{"compound": "CH₃C(CH)(CH₃)NH₂(a) → CH₃C(C)(CH₃)NH₂(a) + H(a) on the Ru(0001) facet", "method": "harmonic transition-state theory on rev-vdW-DF2", "remark": "this method missed its lab check on barriers", "base-10 logarithm of the forward reaction rate constant in s⁻¹ at 200 °C": 11.4, "base-10 logarithm of the forward reaction rate constant in s⁻¹ at 300 °C": 11.7, "base-10 logarithm of the forward reaction rate constant in s⁻¹ at 400 °C": 11.9, "log10 of the reverse rate constant in s⁻¹ at 300 °C, per site at unit coverages": 6.2}
{"compound": "cyclo[C(CHC)CHCHCHCH]_ad → CHCHCHC(CH)CHC_ad on the (111) surface of Rh", "method": "harmonic transition-state theory on rev-vdW-DF2", "remark": "this method missed its lab check on barriers", "base-10 logarithm of the forward reaction rate constant in s⁻¹ at 200 °C": 0.9, "base-10 logarithm of the forward reaction rate constant in s⁻¹ at 300 °C": 3.0, "base-10 logarithm of the forward reaction rate constant in s⁻¹ at 400 °C": 4.5, "log10 of the reverse rate constant in s⁻¹ at 300 °C": 7.6}
{"compound": "reaction Ru(chd)(CO)2* → Ru(CO)2* + chd* on Al-terminated RuAl(100)", "system": "chd: 1,3-cyclohexadiene", "method": "harmonic transition-state theory on RPBE//rev-vdW-DF2", "remark": "no saddle was found on the path", "base-10 logarithm of the forward reaction rate constant in s⁻¹ at 200 °C": 8.0, "base-10 logarithm of the forward reaction rate constant in s⁻¹ at 300 °C": 9.1, "base-10 logarithm of the forward reaction rate constant in s⁻¹ at 400 °C": 9.8, "log10 of the reverse rate constant in s⁻¹ at 300 °C, per site at unit coverages": 3.8}
{"compound": "splitting of surface-bound SiH₂N(C(CH₃)(NCH₃))(CH₃) into surface-bound SiHN(C(CH₃)(NCH₃))(CH₃) and one hydrogen adatom on the CsCl-type RuSi(110) face terminated by both ruthenium and silicon", "method": "harmonic transition-state theory on RPBE//rev-vdW-DF2", "base-10 logarithm of the forward reaction rate constant in s⁻¹ at 200 °C": 8.8, "base-10 logarithm of the forward reaction rate constant in s⁻¹ at 300 °C": 9.6, "base-10 logarithm of the forward reaction rate constant in s⁻¹ at 400 °C": 10.2, "log10 of the reverse rate constant in s⁻¹ at 300 °C, per site at unit coverages": 10.7}
{"compound": "breakdown of AlH(CH₃)F already adsorbed on Al/Ir-terminated IrAl(110) into AlHF* and CH₃*", "method": "harmonic transition-state theory on RPBE//rev-vdW-DF2", "remark": "a bond is so stretched that an adsorbate may be little more than its pieces", "base-10 logarithm of the forward reaction rate constant in s⁻¹ at 200 °C": 1.3, "base-10 logarithm of the forward reaction rate constant in s⁻¹ at 300 °C": 3.2, "base-10 logarithm of the forward reaction rate constant in s⁻¹ at 400 °C": 4.6, "log10 of the reverse rate constant in s⁻¹ at 300 °C, per site at unit coverages": 4.8}
{"compound": "formation of cyclo[C(CH₂CH₃)CH₂CH₂CH₂CHCH]* and H* from cyclo[C(CH₂CH₃)CH₂CH₂CH₂CH₂CH]* on the Mo(110) facet", "method": "harmonic transition-state theory on optB88-vdW//rev-vdW-DF2", "remark": "the same calculation in rev-vdW-DF2 missed its lab check on barriers", "base-10 logarithm of the forward reaction rate constant in s⁻¹ at 200 °C": 12.0, "base-10 logarithm of the forward reaction rate constant in s⁻¹ at 300 °C": 12.2, "base-10 logarithm of the forward reaction rate constant in s⁻¹ at 400 °C": 12.3, "log10 of the reverse rate constant in s⁻¹ at 300 °C, per site at unit coverages": 7.1, "log10 of the reactive sticking probability at 300 °C": 0.0}
{"compound": "Ta(NH₂)F₄*-to-Ta(HF)(NH)F₃* step on an ε-TaN(10-11) slab terminated by N atoms", "method": "harmonic transition-state theory on r²SCAN+rVV10//rev-vdW-DF2", "remark": "the same calculation in rev-vdW-DF2 missed its lab check on barriers", "base-10 logarithm of the forward reaction rate constant in s⁻¹ at 200 °C": -3.4, "base-10 logarithm of the forward reaction rate constant in s⁻¹ at 300 °C": -0.4, "base-10 logarithm of the forward reaction rate constant in s⁻¹ at 400 °C": 1.7, "log10 of the reverse rate constant in s⁻¹ at 300 °C": 6.4}
{"compound": "reaction SiHCH₂CHCH₂* → CH₂CHCH₂* + SiH* on Si-terminated IrSi(011) (axes b < a < c)", "method": "harmonic transition-state theory on RPBE//rev-vdW-DF2", "base-10 logarithm of the forward reaction rate constant in s⁻¹ at 200 °C": 11.1, "base-10 logarithm of the forward reaction rate constant in s⁻¹ at 300 °C": 11.7, "base-10 logarithm of the forward reaction rate constant in s⁻¹ at 400 °C": 12.1, "log10 of the reverse rate constant in s⁻¹ at 300 °C, per site at unit coverages": 9.9}